DFT-r2SCAN gives Ir (Fm-3m) (in uniaxial strain normal to (110), lateral lattice held) a bond length d of the most stretched Ir–Ir pair at a tensile strain of 0% of 2.718 Å, a bond length d of the most stretched Ir–Ir pair at a tensile strain of 1.2% of 2.750 Å, a bond length d of the most stretched Ir–Ir pair at a tensile strain of 3% of 2.799 Å, a bond length d of the most stretched Ir–Ir pair at a tensile strain of 6% of 2.881 Å and a bond length d of the most stretched Ir–Ir pair at a tensile strain of 9% of 2.962 Å.